Relaxed structures from a DFT study of Ta on Hf's site beside a vacancy of S in free-standing monolayer 1T-HfS2

They can include metastable forms and reference structures, such as a clean host or a free molecule. Learned potentials proposed many of the starting structures, and made any amorphous part.

A slab (Hf35S71Ta, charge +2, net moment 1 μB), relaxed in r2SCAN+rVV10:
107
Lattice="21.7999 0 0 -10.8999 18.8793 0 0 0 19" pbc="T T F"
S 18.013 4.274 7.943
S 10.908 16.622 7.919
S 0.007 4.126 8.041
S 3.791 4.271 7.956
S 20.131 1.017 8.14
S 5.454 1.057 8.11
S 16.346 1.056 8.093
S -1.846 7.354 8.07
S 1.849 7.351 8.073
S 5.49 7.354 8.143
S 16.312 7.354 8.137
S -3.655 10.493 8.129
S 0 10.498 8.098
S 3.657 10.488 8.131
S -5.467 13.628 8.136
S -1.823 13.638 8.129
S 1.821 13.638 8.126
S 5.469 13.62 8.138
S 9.09 13.608 8.144
S 12.705 13.594 8.146
S 7.295 16.745 8.101
S -7.283 16.765 8.103
S -3.637 16.78 8.125
S 0.001 16.785 8.138
S 3.637 16.781 8.116
S 1.668 1.022 8.157
S 9.087 1.059 8.155
S 12.716 1.057 8.151
S 7.296 4.206 8.16
S 10.9 4.205 8.179
S 14.505 4.206 8.151
S 9.097 7.341 8.198
S 12.703 7.342 8.192
S 7.289 10.478 8.165
S 10.897 10.47 8.187
S 14.514 10.479 8.163
Hf 2.063 3.297 9.216
Hf 19.742 3.298 9.199
Ta 10.904 18.478 9.246
Hf -0.002 6.312 9.438
Hf -1.816 9.459 9.524
Hf 1.807 9.461 9.522
Hf -5.451 15.72 9.55
Hf 5.433 15.731 9.533
Hf -7.251 18.862 9.503
Hf 7.27 18.867 9.462
Hf 5.54 3.135 9.587
Hf 9.109 3.142 9.611
Hf 12.696 3.144 9.604
Hf 16.265 3.136 9.571
Hf 7.291 6.299 9.628
Hf 10.905 6.298 9.648
Hf 14.517 6.303 9.618
Hf -3.683 6.385 9.551
Hf 3.679 6.379 9.558
Hf 9.096 9.429 9.646
Hf 12.719 9.435 9.634
Hf 5.467 9.457 9.591
Hf 16.324 9.476 9.588
Hf -7.272 12.593 9.594
Hf -3.636 12.59 9.571
Hf -0.005 12.595 9.556
Hf 3.626 12.591 9.561
Hf 7.256 12.551 9.595
Hf 10.913 12.551 9.615
Hf 9.034 15.616 9.593
Hf -1.819 15.727 9.569
Hf 1.81 15.727 9.569
Hf 12.731 15.674 9.575
Hf -3.623 18.858 9.554
Hf 0.003 18.867 9.581
Hf 3.631 18.863 9.552
S 18.277 2.139 10.843
S -1.809 5.138 10.832
S 1.807 5.145 10.841
S 3.53 2.148 10.863
S 0.001 8.335 10.934
S -9.196 17.881 10.868
S 9.225 17.894 10.862
S 7.252 2.077 11.03
S 10.905 2.079 11.043
S 14.559 2.077 11.022
S 5.421 5.235 11
S 16.381 5.231 10.991
S -3.608 8.386 10.999
S 3.61 8.388 11.002
S -5.439 11.543 11.026
S -1.809 11.522 10.988
S 1.811 11.522 10.986
S 5.439 11.544 11.027
S -7.268 14.704 11.023
S -3.645 14.692 11.001
S 0.002 14.679 11.003
S 3.65 14.692 10.994
S 7.266 14.7 11.028
S 10.896 14.698 11.01
S -5.503 17.848 10.979
S -1.831 17.826 11.009
S 1.839 17.826 11.006
S 5.518 17.848 10.958
S 9.079 5.229 11.064
S 12.729 5.228 11.059
S 7.25 8.392 11.055
S 10.905 8.389 11.081
S 14.55 8.392 11.052
S 9.075 11.546 11.051
S 12.724 11.547 11.056

A slab (Hf35S71Ta, net moment 1 μB), relaxed in r2SCAN+rVV10:
107
Lattice="21.7999 0 0 -10.8999 18.8793 0 0 0 19" pbc="T T F"
S 10.932 16.599 7.925
S 3.779 4.262 7.96
S 18.014 4.269 7.985
S 5.443 1.04 8.132
S -0.01 4.137 8.077
S -1.848 7.354 8.109
S 1.836 7.356 8.099
S 5.48 7.351 8.143
S -0.003 10.5 8.134
S 3.648 10.498 8.148
S 9.094 13.594 8.129
S 12.717 13.59 8.147
S -7.281 16.755 8.122
S 7.275 16.776 8.114
S 1.654 1.019 8.165
S 9.081 1.043 8.181
S 12.716 1.046 8.186
S 16.358 1.047 8.152
S 20.122 1.038 8.185
S 7.292 4.197 8.16
S 10.901 4.193 8.18
S 14.508 4.198 8.179
S 9.094 7.332 8.183
S 12.71 7.333 8.195
S 16.314 7.352 8.166
S -3.652 10.492 8.164
S 7.28 10.48 8.154
S 10.905 10.465 8.172
S 14.522 10.477 8.167
S -5.461 13.625 8.168
S -1.822 13.639 8.17
S 1.821 13.642 8.164
S 5.462 13.641 8.158
S -3.641 16.773 8.156
S -0.001 16.778 8.177
S 3.644 16.778 8.162
Hf 2.055 3.274 9.225
Hf 19.731 3.285 9.257
Ta 10.851 18.452 9.297
Hf -0.002 6.301 9.486
Hf -7.34 18.858 9.518
Hf 5.529 3.117 9.581
Hf 9.103 3.132 9.611
Hf 12.695 3.13 9.619
Hf 16.265 3.111 9.607
Hf 7.282 6.299 9.616
Hf 10.898 6.299 9.64
Hf 14.513 6.294 9.639
Hf 3.683 6.381 9.567
Hf 18.114 6.38 9.592
Hf 9.085 9.445 9.613
Hf 12.705 9.441 9.635
Hf -1.814 9.459 9.563
Hf 1.818 9.46 9.554
Hf 5.486 9.49 9.589
Hf 16.321 9.468 9.614
Hf -3.636 12.598 9.605
Hf 0.007 12.603 9.599
Hf 3.651 12.602 9.597
Hf 7.299 12.632 9.594
Hf 10.887 12.575 9.599
Hf 14.528 12.577 9.614
Hf 12.725 15.638 9.594
Hf -5.471 15.735 9.586
Hf -1.822 15.735 9.617
Hf 1.833 15.737 9.613
Hf 5.491 15.739 9.601
Hf 9.112 15.73 9.561
Hf 7.349 18.844 9.562
Hf -3.657 18.855 9.584
Hf 0.006 18.86 9.613
Hf 3.67 18.856 9.589
S 3.527 2.146 10.884
S 18.268 2.154 10.913
S -1.809 5.15 10.881
S 1.814 5.136 10.86
S -9.224 17.854 10.908
S 5.428 5.233 10.999
S 16.369 5.236 11.025
S 0.005 8.34 10.972
S -3.614 8.388 11.041
S 3.618 8.382 11.018
S 7.258 8.392 11.045
S -1.81 11.522 11.026
S 1.818 11.521 11.017
S 5.451 11.539 11.034
S 9.081 11.54 11.046
S -3.652 14.69 11.039
S 0.002 14.68 11.046
S 3.653 14.687 11.037
S 7.288 14.695 11.043
S 10.899 14.67 11.031
S -1.84 17.83 11.043
S 1.833 17.828 11.046
S 5.506 17.844 11.021
S 9.178 17.849 10.983
S -5.524 17.85 11.002
S 7.242 2.084 11.05
S 10.894 2.084 11.063
S 14.546 2.082 11.066
S 9.073 5.23 11.058
S 12.715 5.229 11.069
S 10.893 8.388 11.075
S 14.539 8.392 11.066
S -5.444 11.541 11.054
S 12.715 11.538 11.054
S -7.28 14.692 11.061

A slab (Hf35S71Ta, net moment 3 μB), relaxed in r2SCAN+rVV10:
107
Lattice="21.7999 0 0 -10.8999 18.8793 0 0 0 19" pbc="T T F"
S 10.9 16.573 7.935
S 3.784 4.262 7.972
S 18.017 4.262 7.972
S 5.438 1.044 8.14
S 16.362 1.043 8.14
S 0 4.138 8.064
S -1.843 7.352 8.099
S 1.844 7.352 8.099
S -3.65 10.494 8.148
S 0 10.498 8.128
S 3.65 10.494 8.149
S 9.085 13.587 8.121
S 12.715 13.587 8.121
S -7.275 16.772 8.103
S 7.275 16.772 8.103
S 1.663 1.025 8.167
S 9.082 1.047 8.175
S 12.719 1.046 8.175
S 20.138 1.026 8.168
S 7.289 4.197 8.166
S 10.9 4.195 8.182
S 14.511 4.197 8.165
S 5.481 7.348 8.151
S 9.092 7.332 8.189
S 12.708 7.332 8.188
S 16.319 7.348 8.151
S 7.279 10.476 8.162
S 10.9 10.463 8.168
S 14.521 10.476 8.162
S -5.462 13.636 8.155
S -1.822 13.639 8.157
S 1.823 13.639 8.157
S 5.462 13.636 8.156
S -3.644 16.774 8.153
S 0 16.777 8.163
S 3.644 16.774 8.153
Hf 2.06 3.266 9.228
Hf 19.74 3.265 9.229
Ta 10.901 18.445 9.324
Hf 0 6.293 9.477
Hf -7.366 18.842 9.538
Hf 7.366 18.841 9.538
Hf 5.529 3.108 9.589
Hf 9.104 3.128 9.608
Hf 12.697 3.128 9.607
Hf 16.271 3.108 9.588
Hf 7.284 6.3 9.626
Hf 10.9 6.302 9.64
Hf 14.517 6.3 9.625
Hf -3.682 6.381 9.577
Hf 3.682 6.381 9.576
Hf -1.815 9.461 9.553
Hf 1.815 9.461 9.553
Hf 5.484 9.49 9.597
Hf 9.09 9.454 9.618
Hf 12.71 9.454 9.618
Hf 16.316 9.49 9.596
Hf -3.649 12.603 9.594
Hf 0 12.604 9.588
Hf 3.649 12.603 9.594
Hf 7.298 12.626 9.598
Hf 10.9 12.598 9.585
Hf 14.502 12.626 9.598
Hf -5.491 15.74 9.594
Hf -1.83 15.735 9.603
Hf 1.83 15.735 9.603
Hf 5.491 15.74 9.594
Hf 9.108 15.716 9.557
Hf 12.692 15.716 9.556
Hf -3.671 18.849 9.576
Hf 3.671 18.849 9.576
Hf 0 18.855 9.6
S 3.528 2.153 10.896
S 18.271 2.152 10.897
S -1.81 5.135 10.861
S 1.81 5.135 10.86
S 7.25 2.081 11.046
S 14.551 2.081 11.045
S 5.427 5.232 11.006
S 16.373 5.232 11.005
S 0 8.339 10.963
S -3.614 8.385 11.019
S 3.614 8.385 11.019
S -5.446 11.538 11.038
S -1.813 11.523 11.012
S 1.813 11.523 11.012
S 5.447 11.538 11.039
S 9.086 11.543 11.043
S 12.714 11.543 11.043
S -7.28 14.692 11.034
S -3.649 14.689 11.031
S 0 14.679 11.031
S 3.649 14.689 11.031
S 7.28 14.692 11.035
S 10.9 14.676 11.024
S -9.19 17.845 10.971
S -5.511 17.848 11.007
S -1.835 17.828 11.033
S 1.835 17.828 11.033
S 5.511 17.848 11.007
S 9.191 17.845 10.971
S 10.9 2.083 11.056
S 9.079 5.228 11.059
S 12.722 5.228 11.058
S 7.259 8.393 11.051
S 10.9 8.391 11.065
S 14.541 8.393 11.05

A slab (Hf35S71Ta, net moment 1 μB), relaxed in r2SCAN+rVV10:
107
Lattice="21.7999 0 0 -10.8999 18.8793 0 0 0 19" pbc="T T F"
S 1.816 0.984 7.975
S 19.99 0.986 7.99
S -0.002 4.21 8.024
S 5.459 1.051 8.101
S 9.083 1.052 8.149
S 12.717 1.052 8.149
S 16.345 1.052 8.108
S 3.629 4.165 8.058
S 7.267 4.196 8.138
S 14.535 4.197 8.142
S 18.171 4.167 8.065
S -1.825 7.334 8.121
S 1.823 7.334 8.117
S 5.441 7.328 8.138
S 16.359 7.329 8.143
S -3.634 10.485 8.149
S 0 10.482 8.144
S 3.633 10.485 8.145
S 7.268 10.494 8.147
S -5.452 13.639 8.145
S 5.452 13.64 8.14
S 9.092 13.66 8.122
S 12.71 13.659 8.123
S -7.262 16.783 8.098
S -3.633 16.78 8.141
S 3.634 16.781 8.14
S 7.264 16.789 8.099
S 10.904 16.879 8.056
S 10.9 4.198 8.157
S 9.084 7.346 8.155
S 12.717 7.346 8.158
S 10.901 10.501 8.151
S 14.533 10.495 8.152
S -1.818 13.631 8.152
S 1.817 13.631 8.151
S 0 16.782 8.151
Hf 1.794 3.074 9.378
Hf 19.999 3.084 9.386
Hf 3.612 0.019 9.488
Hf 18.191 0.016 9.502
Ta 0.005 0.12 9.459
Hf 5.432 3.139 9.542
Hf 0.003 6.251 9.524
Hf -9.114 15.8 9.506
Hf 9.12 15.812 9.506
Hf 10.901 -0.001 9.585
Hf 9.078 3.147 9.588
Hf 12.721 3.147 9.588
Hf 16.365 3.137 9.55
Hf -3.614 6.273 9.563
Hf 3.614 6.268 9.556
Hf 7.258 6.293 9.577
Hf 10.899 6.299 9.594
Hf 14.541 6.292 9.583
Hf -5.451 9.441 9.58
Hf -1.81 9.423 9.576
Hf 1.814 9.423 9.576
Hf 5.451 9.441 9.575
Hf 9.081 9.454 9.584
Hf 12.715 9.453 9.589
Hf -7.279 12.614 9.58
Hf -3.638 12.584 9.587
Hf 0.001 12.58 9.588
Hf 3.641 12.584 9.584
Hf 7.281 12.619 9.574
Hf 10.897 12.621 9.566
Hf -5.465 15.741 9.577
Hf -1.821 15.731 9.584
Hf 1.823 15.731 9.582
Hf 5.468 15.74 9.577
Hf -3.642 18.876 9.573
Hf 3.643 18.875 9.572
S 3.543 2.1 10.934
S 18.256 2.102 10.941
S -1.781 5.118 10.933
S 1.783 5.116 10.927
S -9.19 17.956 10.926
S 9.185 17.951 10.931
S 7.234 2.098 11.002
S 10.899 2.099 11.022
S 14.564 2.096 11.005
S 5.424 5.221 10.993
S 9.073 5.244 11.022
S 12.724 5.244 11.024
S 16.375 5.222 10.998
S 0.001 8.343 10.991
S -3.623 8.355 11.005
S 3.624 8.353 11
S 7.261 8.39 11.016
S 10.898 8.4 11.025
S 14.538 8.39 11.02
S -5.46 11.54 11.015
S -1.819 11.523 11.016
S 1.82 11.523 11.014
S 5.46 11.539 11.01
S 9.09 11.564 11.012
S 12.708 11.564 11.014
S -7.307 14.731 10.987
S -3.647 14.691 11.016
S 0.001 14.682 11.019
S 3.647 14.69 11.013
S 7.306 14.729 10.984
S 10.9 14.755 10.97
S -1.828 17.834 11.016
S 1.828 17.834 11.016
S -5.5 17.858 10.98
S 5.496 17.854 10.984

A slab (Hf35S71Ta, charge +1, net moment 2 μB), relaxed in r2SCAN+rVV10:
107
Lattice="21.7999 0 0 -10.8999 18.8793 0 0 0 19" pbc="T T F"
S 3.784 4.268 7.949
S 10.927 16.595 7.922
S 18.009 4.273 7.973
S 1.656 1.025 8.14
S 5.443 1.048 8.111
S 16.356 1.051 8.134
S -0.01 4.139 8.055
S -1.85 7.352 8.096
S 1.841 7.355 8.085
S 5.484 7.352 8.141
S -3.655 10.489 8.149
S 0 10.499 8.117
S 3.652 10.496 8.138
S -1.821 13.639 8.145
S 1.823 13.64 8.145
S 5.465 13.637 8.147
S 9.095 13.591 8.131
S 12.716 13.596 8.146
S -7.287 16.752 8.109
S -3.638 16.776 8.132
S 3.644 16.777 8.142
S 7.276 16.772 8.098
S 9.082 1.05 8.163
S 20.118 1.043 8.155
S 12.715 1.052 8.169
S 7.293 4.201 8.153
S 10.901 4.2 8.182
S 14.508 4.202 8.172
S 9.097 7.336 8.19
S 12.708 7.336 8.203
S 16.314 7.351 8.159
S 7.284 10.479 8.162
S 10.905 10.465 8.184
S 14.517 10.474 8.174
S -5.465 13.622 8.152
S 0 16.78 8.153
Hf 2.055 3.28 9.202
Hf 19.732 3.286 9.232
Ta 10.848 18.464 9.262
Hf 0.002 6.303 9.463
Hf -1.805 9.461 9.542
Hf 1.818 9.461 9.54
Hf 7.344 18.844 9.534
Hf -7.329 18.867 9.486
Hf 5.532 3.122 9.569
Hf 9.104 3.132 9.603
Hf 12.693 3.128 9.611
Hf 16.264 3.109 9.594
Hf 7.281 6.3 9.618
Hf 10.896 6.296 9.647
Hf 14.511 6.291 9.641
Hf -3.682 6.376 9.582
Hf 3.682 6.384 9.558
Hf 9.079 9.443 9.622
Hf 12.702 9.434 9.646
Hf 5.481 9.49 9.588
Hf 16.33 9.462 9.605
Hf -3.628 12.598 9.58
Hf 0.009 12.603 9.577
Hf 3.647 12.6 9.582
Hf 7.29 12.627 9.592
Hf 10.882 12.567 9.607
Hf 14.537 12.564 9.605
Hf 12.735 15.633 9.593
Hf -5.456 15.74 9.556
Hf -1.815 15.734 9.592
Hf 1.831 15.736 9.59
Hf 5.478 15.738 9.584
Hf 9.094 15.726 9.551
Hf -3.65 18.857 9.562
Hf 0.007 18.86 9.592
Hf 3.665 18.853 9.569
S 1.812 5.132 10.842
S 3.524 2.146 10.862
S 18.272 2.154 10.89
S -1.807 5.145 10.862
S -9.233 17.863 10.878
S 7.241 2.08 11.029
S 14.547 2.077 11.045
S 5.421 5.229 10.992
S 16.375 5.231 11.013
S 0.003 8.339 10.953
S -3.611 8.389 11.02
S 3.613 8.384 11.006
S 7.253 8.392 11.048
S -5.442 11.542 11.04
S -1.811 11.524 11.003
S 1.814 11.523 11.001
S 5.445 11.541 11.029
S -7.273 14.694 11.034
S -3.651 14.692 11.012
S 0 14.681 11.021
S 3.648 14.69 11.019
S 7.282 14.7 11.025
S 10.896 14.684 11.018
S -1.841 17.829 11.02
S 1.832 17.828 11.024
S 5.506 17.846 10.997
S -5.525 17.851 10.974
S 9.181 17.858 10.955
S 10.894 2.081 11.051
S 9.07 5.225 11.057
S 12.717 5.225 11.068
S 10.891 8.387 11.078
S 14.545 8.391 11.063
S 9.078 11.543 11.051
S 12.718 11.541 11.053

A slab (Hf35S71Ta, charge +1), relaxed in r2SCAN+rVV10:
107
Lattice="21.7999 0 0 -10.8999 18.8793 0 0 0 19" pbc="T T F"
S 10.9 16.644 7.915
S 3.78 4.267 7.992
S 18.021 4.267 8
S 5.45 1.053 8.141
S 16.352 1.053 8.15
S -0.001 4.125 8.103
S -1.843 7.349 8.123
S 1.842 7.349 8.119
S 0 10.496 8.141
S -7.287 16.761 8.129
S 7.287 16.762 8.136
S 1.661 1.014 8.213
S 20.138 1.015 8.219
S 9.087 1.051 8.186
S 12.718 1.051 8.19
S 7.294 4.2 8.182
S 10.902 4.194 8.197
S 14.509 4.199 8.188
S 9.094 7.333 8.201
S 12.709 7.331 8.202
S 16.318 7.349 8.171
S 5.484 7.351 8.167
S -3.65 10.49 8.163
S 3.652 10.491 8.164
S 7.281 10.479 8.17
S 10.9 10.462 8.177
S 14.521 10.477 8.168
S -5.463 13.628 8.158
S -1.82 13.638 8.164
S 1.823 13.639 8.167
S 5.465 13.63 8.163
S 9.09 13.6 8.152
S 12.709 13.598 8.15
S -3.639 16.779 8.154
S 0.002 16.782 8.178
S 3.642 16.78 8.16
Hf 2.061 3.294 9.268
Hf 19.741 3.296 9.274
Ta 10.901 18.457 9.315
Hf 0.001 6.313 9.502
Hf -7.277 18.857 9.539
Hf 7.28 18.858 9.547
Hf 5.537 3.125 9.612
Hf 9.105 3.139 9.631
Hf 12.696 3.139 9.635
Hf 16.264 3.125 9.621
Hf 7.288 6.298 9.638
Hf 14.514 6.298 9.643
Hf 3.69 6.384 9.597
Hf 18.111 6.385 9.603
Hf 9.09 9.438 9.636
Hf 12.712 9.438 9.635
Hf -1.817 9.461 9.566
Hf 1.818 9.461 9.565
Hf 5.486 9.475 9.613
Hf 16.315 9.477 9.613
Hf -3.64 12.594 9.601
Hf 0 12.6 9.595
Hf 3.64 12.594 9.604
Hf 7.279 12.593 9.609
Hf 10.901 12.554 9.603
Hf 14.521 12.596 9.605
Hf -5.468 15.726 9.574
Hf -1.823 15.731 9.606
Hf 1.824 15.73 9.61
Hf 5.468 15.727 9.58
Hf 9.093 15.653 9.603
Hf 12.708 15.655 9.6
Hf -3.636 18.859 9.587
Hf 0.001 18.863 9.617
Hf 3.638 18.86 9.595
Hf 10.901 6.301 9.653
S 3.535 2.143 10.903
S 18.269 2.144 10.911
S -1.81 5.148 10.896
S 1.814 5.147 10.891
S -9.187 17.867 10.915
S 9.193 17.868 10.919
S 5.432 5.236 11.028
S 16.369 5.238 11.035
S 0.001 8.342 10.983
S -3.616 8.393 11.041
S 3.617 8.39 11.038
S -5.447 11.547 11.046
S -1.813 11.526 11.024
S 1.814 11.524 11.025
S 5.448 11.545 11.049
S -3.653 14.69 11.028
S 0 14.68 11.041
S 3.654 14.689 11.033
S 10.902 14.664 11.039
S -5.507 17.839 11.01
S -1.836 17.825 11.045
S 1.835 17.825 11.049
S 5.509 17.838 11.018
S 7.251 2.076 11.064
S 10.899 2.08 11.073
S 14.549 2.077 11.072
S 9.079 5.231 11.077
S 12.72 5.231 11.08
S 7.26 8.394 11.067
S 10.901 8.391 11.085
S 14.541 8.396 11.069
S 9.082 11.54 11.056
S 12.72 11.541 11.055
S -7.283 14.698 11.057
S 7.287 14.698 11.062

A slab (Hf35S71Ta, charge +2, net moment 1 μB), relaxed in HSE06:
107
Lattice="21.8967 0 0 -10.9484 18.9631 0 0 0 19" pbc="T T F"
S 18.085 4.291 7.928
S 10.94 16.678 7.944
S 3.814 4.291 7.97
S 20.231 1.016 8.145
S 5.467 1.061 8.13
S 12.773 1.06 8.145
S 16.42 1.058 8.085
S 0.016 4.136 8.055
S 14.565 4.224 8.14
S -1.848 7.381 8.066
S 1.859 7.377 8.081
S 16.384 7.385 8.127
S -3.669 10.538 8.119
S 0.001 10.54 8.095
S 3.674 10.531 8.133
S -5.49 13.695 8.129
S -1.831 13.695 8.121
S 1.83 13.695 8.121
S 5.493 13.678 8.141
S 9.125 13.661 8.142
S 12.76 13.65 8.14
S 7.328 16.82 8.101
S -7.314 16.861 8.105
S -3.658 16.855 8.125
S 0.002 16.857 8.131
S 3.653 16.853 8.113
S 1.664 1.031 8.204
S 9.124 1.064 8.153
S 7.325 4.224 8.169
S 10.945 4.224 8.177
S 5.515 7.385 8.151
S 9.133 7.374 8.202
S 12.756 7.373 8.185
S 7.32 10.523 8.171
S 10.941 10.515 8.188
S 14.578 10.524 8.157
Hf 2.083 3.317 9.235
Hf 19.82 3.304 9.179
Ta 10.964 18.554 9.286
Hf -0.005 6.333 9.441
Hf 7.3 18.957 9.443
Hf -3.7 6.414 9.535
Hf -1.825 9.498 9.516
Hf 1.812 9.499 9.519
Hf -0.008 12.648 9.548
Hf 5.455 15.799 9.531
Hf -7.278 18.94 9.535
Hf 3.644 18.943 9.543
Hf 5.573 3.151 9.6
Hf 9.152 3.156 9.609
Hf 12.75 3.158 9.594
Hf 16.332 3.156 9.555
Hf 7.327 6.329 9.635
Hf 10.954 6.327 9.642
Hf 14.58 6.334 9.604
Hf 3.698 6.41 9.564
Hf 5.489 9.497 9.593
Hf 9.141 9.475 9.649
Hf 12.778 9.482 9.619
Hf 16.394 9.526 9.571
Hf -3.657 12.642 9.559
Hf 3.639 12.645 9.555
Hf 7.286 12.598 9.599
Hf 10.971 12.616 9.609
Hf -7.319 12.673 9.581
Hf 9.068 15.673 9.58
Hf -5.487 15.784 9.555
Hf -1.832 15.792 9.555
Hf 1.814 15.793 9.559
Hf 12.76 15.799 9.551
Hf -3.637 18.935 9.55
Hf 0.002 18.947 9.569
S 18.348 2.15 10.827
S -1.826 5.152 10.816
S 1.817 5.173 10.849
S 3.555 2.165 10.879
S -0.003 8.371 10.927
S -9.221 17.942 10.903
S 5.545 17.933 10.944
S 9.271 17.971 10.864
S 7.294 2.082 11.027
S 10.957 2.085 11.031
S 14.622 2.087 11.003
S 5.448 5.261 11.004
S 12.788 5.25 11.044
S 16.452 5.252 10.973
S -3.627 8.419 10.981
S 3.625 8.429 11.002
S 14.615 8.428 11.034
S -5.464 11.59 11.006
S -1.82 11.571 10.974
S 1.817 11.573 10.976
S 5.46 11.594 11.025
S 9.118 11.597 11.046
S 12.781 11.597 11.044
S 0 14.743 10.989
S -7.301 14.762 11
S -3.658 14.753 10.988
S 3.662 14.757 10.985
S 7.292 14.764 11.019
S 10.94 14.766 11.001
S -5.516 17.922 10.987
S -1.835 17.901 10.996
S 1.847 17.904 10.992
S 9.124 5.251 11.06
S 7.282 8.43 11.054
S 10.959 8.425 11.072

A slab (Hf35S71Ta, charge +1, net moment 2 μB), relaxed in HSE06:
107
Lattice="21.8967 0 0 -10.9484 18.9631 0 0 0 19" pbc="T T F"
S 3.811 4.29 7.942
S 10.983 16.652 7.92
S 18.075 4.299 7.973
S 5.465 1.047 8.124
S -0.013 4.159 8.054
S -1.861 7.387 8.1
S 1.849 7.389 8.085
S 5.51 7.385 8.142
S -0.002 10.548 8.125
S 3.667 10.544 8.143
S 9.138 13.647 8.139
S -7.32 16.823 8.124
S -3.655 16.848 8.149
S 7.309 16.852 8.108
S 1.653 1.026 8.156
S 9.121 1.051 8.176
S 12.77 1.055 8.183
S 16.429 1.056 8.151
S 20.207 1.052 8.16
S 7.329 4.219 8.157
S 10.95 4.218 8.193
S 14.569 4.222 8.183
S 9.138 7.367 8.197
S 12.765 7.368 8.215
S 16.382 7.386 8.169
S -3.672 10.537 8.161
S 7.316 10.525 8.168
S 10.956 10.507 8.192
S 14.582 10.519 8.187
S -5.488 13.683 8.169
S -1.829 13.7 8.161
S 1.83 13.702 8.158
S 5.488 13.702 8.156
S 12.777 13.654 8.156
S 3.661 16.85 8.157
S -0.001 16.853 8.169
Hf 2.069 3.291 9.181
Hf 19.81 3.305 9.218
Ta 10.873 18.529 9.27
Hf 0.002 6.33 9.456
Hf -1.813 9.502 9.546
Hf 1.826 9.503 9.54
Hf 9.159 15.823 9.544
Hf -7.386 18.95 9.49
Hf 7.407 18.93 9.543
Hf 5.557 3.134 9.565
Hf 9.144 3.146 9.607
Hf 12.749 3.141 9.619
Hf 16.332 3.121 9.597
Hf 7.313 6.327 9.619
Hf 3.699 6.41 9.552
Hf 18.196 6.405 9.583
Hf 5.505 9.531 9.586
Hf 9.118 9.484 9.625
Hf 16.404 9.503 9.614
Hf 10.929 12.623 9.606
Hf 14.601 12.616 9.614
Hf -3.644 12.654 9.59
Hf 0.01 12.658 9.586
Hf 3.667 12.658 9.586
Hf 7.327 12.691 9.593
Hf 12.791 15.702 9.6
Hf -5.481 15.811 9.572
Hf -1.821 15.804 9.605
Hf 1.842 15.807 9.601
Hf 5.512 15.811 9.598
Hf -3.672 18.939 9.572
Hf 0.008 18.944 9.602
Hf 3.69 18.935 9.577
Hf 10.944 6.323 9.654
Hf 14.574 6.318 9.652
Hf 12.758 9.474 9.655
S 1.822 5.149 10.825
S 3.538 2.165 10.853
S 18.355 2.176 10.886
S -1.816 5.165 10.85
S 0.004 8.372 10.948
S -9.283 17.933 10.883
S 7.271 2.092 11.028
S 14.61 2.088 11.049
S 5.443 5.251 10.985
S 16.449 5.255 11.014
S -3.626 8.425 11.022
S 3.63 8.418 10.999
S 7.284 8.427 11.045
S -5.466 11.59 11.047
S -1.818 11.572 11.007
S 1.825 11.571 11.002
S 5.472 11.589 11.024
S 9.12 11.593 11.049
S 0.002 14.745 11.028
S 10.947 14.747 11.017
S -7.305 14.755 11.037
S -3.667 14.756 11.021
S 3.667 14.753 11.022
S 7.321 14.763 11.018
S -5.554 17.934 10.977
S -1.851 17.91 11.025
S 1.84 17.908 11.028
S 5.533 17.93 11
S 9.205 17.922 10.98
S 10.94 2.092 11.055
S 9.108 5.248 11.058
S 12.771 5.248 11.073
S 10.937 8.424 11.08
S 14.61 8.428 11.068
S 12.773 11.591 11.055
